Calculated properties

1. Si-Si bond cleavage in Si(OH)₃-SiH₂F (a cluster model of silicon) by HF in aqueous solution, 3 further explicit waters, etchant at 1 mol/L, associative path: PBE0-D3(BJ)/SMD//B3LYP-D4 (remark: this method missed its lab check) ΔG of the reactant complex vs. separated reactants (25 °C) 15.4 kJ mol⁻¹, relative Gibbs free energy of TS1 (Si-F bond forming and 2 H transfers, 25 °C, separated reactants set to zero) 41.6 kJ mol⁻¹, relative free energy ΔG of the adduct IM1 at 25 °C (separated reactants taken as zero) 28.9 kJ mol⁻¹, free energy of the Si–Si cleavage transition state TS2 at 25 °C relative to the reactants at infinite separation 79.8 kJ mol⁻¹, G(INT2) − G(separated reactants) at 25 °C (bond broken, new group on the center) 52.4 kJ mol⁻¹, G(TS3, 3 H transfers) − ΣG(isolated reactants) at 25 °C 50.2 kJ mol⁻¹
2. In-P bond breaking by HF(aq) in InP modeled as an In(OH)₂(H₂O)-PH₂ cluster, 4 further explicit waters, etchant at 1 mol/L, a path on which the metal first binds the new group: ωB97M-V/C-PCM//B3LYP-D4 (remark: this method missed its lab check; includes the metal's uptake of water; the metal may hold too few waters) ΔG of the reactant complex vs. separated reactants (25 °C) -31.1 kJ mol⁻¹, Gibbs energy at 25 °C of the hydrogen-transfer transition state TS1 with respect to the infinitely separated reactants 41.7 kJ mol⁻¹, ΔG(INT1) relative to the separated reactants, bond intact and no new ligand but water on the metal, 25 °C -4.4 kJ mol⁻¹, ΔG(separated reactants → transition state 2) for forming the In–F bond at 25 °C 36.1 kJ mol⁻¹, Gibbs free energy of the second intermediate (bond intact, new non-water ligand on the metal) relative to the separated reactants at 25 °C -21.4 kJ mol⁻¹, Gibbs energy ΔG of the In–P bond-breaking transition state TS3 at 25 °C referenced to infinitely separated reactants -13.2 kJ mol⁻¹